DD-r²SCAN gives the Sc_{Hf}-F_{O} complex in ferroelectric orthorhombic HfO2 (in its lowest form at each charge) (remark: not checked against measurements) a V_rel (q = 0) of 0.3 Å^3, a dE_f/dε for biaxial strain in the (001) plane, tension positive, q = 0 of 10 meV/% and a slope of defect formation energy vs. axial tensile strain, uniaxial stress in the [100] direction, q = 0 of 4 meV/%.
r²SCAN+rVV10 gives the reaction O-GaMe2* + MeNH2 → O-GaMe(NHMe)* + CH4 (co-reactant's ligand exchange; following O-H* + GaMe3 → O-GaMe2* + CH4; the grafted Ga is bonded to one O and one OH of the surface) on α-cristobalite SiO2(101) with 4.9 single silanols per nm² (1.63 nm² cell) a transition-state ν_imag (lower bound) of 699 cm^-1.
r²SCAN ΔSCF predicts that an O atom (of a hydroxyl; neighbours Ga at 1.89 Å (which has 5 O); H at 0.963 Å; 0.96 Å from the defect) at interstitial H (charge -1; as a hydroxyl; nearest metals Ga at 2.4 Å, Zn at 2.7 Å, Ga at 2.8 Å, Ga at 3.0 Å and Ga at 3.0 Å) in amorphous Ga-Zn oxide (Ga:Zn = 2:1) (remark: a learned potential made the glass; metals trap two of the electrons; without the cell's charged background, about 0.2 eV higher per unit of positive charge) has a ΔEB(O 1s) with respect to the pristine-film O average of 0.22 eV.
r²SCAN+rVV10 on rev-vdW-DF2 geometries predicts that an ordered monolayer of the thiol C12H26S (R-SH → RS* + ½ H2, R = dodecyl) on bare Ni(111) substrate (3.85 molecules per nm², 1 per cell) (remark: this kind of calculation missed its lab check; such changes were mostly too negative) has a change in work function after coating (Δφ) of -1.89 eV.
PBEsol ΔSCF on r²SCAN+rVV10 geometries predicts that a C atom (bonded to 3 H and N; one of 4 alike) of intact adsorbed Zr(NEtMe)4 on clean (100) facet of the cubic polymorph of TaN (distorted structure) (coverage 0.65 per nm²) (remark: not checked against measurements; the thin slab distorts; the surface is metastable, as it has a lower form; the slab is probably too thin, so it may be 0.4 eV off; the hole is probably overscreened in this small cell) has a core-level C 1s binding-energy shift (relative to C bonded to 3 H and N in gaseous Zr(NEtMe)4, a mean over 4 such atoms, after adding the adsorbate-free surface's work function) of -1.07 eV.
hybrid DFT (HSE06) predicts that Cl on O's site next to N on O's site in monoclinic ZrO2 (space group P21/c) (charge -1, spin 1/2, on the O site with 4 Zr at a mean 2.21 Å and the O site with 3 Zr at a mean 2.09 Å, about C1 symmetry, nucleus: N with 4 Zr at 2.13 to 2.24 Å, part of the defect, 4.81 Å from the atom with the most spin) has a principal component of A(¹⁴N) with the smallest absolute value of -0.02 MHz, a principal component of A(¹⁴N) with the second-largest magnitude of -0.06 MHz, an A(¹⁴N) principal value (largest in magnitude) of -0.11 MHz and a core-polarization contribution to the ¹⁴N isotropic hyperfine coupling constant of 0.02 MHz.
DD-PBE0 on HSE06 geometries predicts that the Ge_{Al}-C_{N} complex in wurtzite AlN (charge +1, spin 1/2, about Cs symmetry, nucleus: Al with 4 N at 1.88 to 1.93 Å, 4.81 Å from the atom with the most spin) (remark: the isotropic part lacks core polarization) has a ²⁷Al Fermi contact coupling A_iso of 3.27 MHz and a ²⁷Al anisotropic hyperfine constant b (A∥ = a + 2b) of 1.38 MHz.
transition-state theory on rev-vdW-DF2//r²SCAN+rVV10 gives the reaction Al-N-H* + Si2Cl6 → Al-N-Si(SiCl3)Cl2* + HCl (next cycle's ligand exchange; following N-H* + AlMe3 → N-AlMe2* + CH4 and then N-AlMe2* + NH3 → N-AlMe(NH2)* + CH4 and then N-AlMe(NH2)* + NH3 → N-Al(NH2)2* + CH4; the grafted Al is bonded to one N and two NH2 of the surface; SiCl3 = trichlorosilyl) on (0001)-oriented beta-Si3N4 with surface concentrations of 6.0 NH2/nm2 and 6.0 NH/nm2 (1.50 nm² cell) (remark: r2SCAN+rVV10 missed its lab check on barriers; a higher saddle may lie on the way) a log10(r/s⁻¹) per free site from the gas at 1 Torr and 300 °C of 1.5, a log10(r/s⁻¹) per free site from the gas at 1 Torr and 400 °C of 1.3, a base-10 logarithm of the forward reaction rate constant (s⁻¹) from the adsorbed complex at 100 °C of -4.5, a base-10 logarithm of the forward reaction rate constant (s⁻¹) from the adsorbed complex at 200 °C of -0.6, a base-10 logarithm of the forward reaction rate constant (s⁻¹) from the adsorbed complex at 300 °C of 1.9 and a base-10 logarithm of the forward reaction rate constant (s⁻¹) from the adsorbed complex at 400 °C of 3.7.